sapphire (Al<sub>2</sub>O<sub>3</sub>), F at the O position complexed with Ca at the Al position (F<sub>O</sub>–Ca<sub>Al</sub>), charge +2, spin 1, about C1 symmetry, nucleus: Al with 6 O at 1.80 to 2.15 Å, 2.15 Å from the atom with the most spin / r²SCAN on HSE06 geometries (remark: the isotropic part lacks core polarization) / isotropic hyperfine parameter a for ²⁷Al: -9.36 MHz / ²⁷Al anisotropic hyperfine constant b (A∥ = a + 2b): 0.17 MHz
AlN, N monovacancy complexed with Be at the Al position (V<sub>N</sub>–Be<sub>Al</sub>), charge +1, spin 1/2, about Cs symmetry, nucleus: Al with 3 N at 1.84 to 1.85 Å, with the most spin, mean of 2 alike / PBEsol on HSE06 geometries (remark: the isotropic part lacks core polarization) / isotropic hyperfine parameter a for ²⁷Al: 102 MHz / ²⁷Al anisotropic hyperfine constant b (A∥ = a + 2b): 15.2 MHz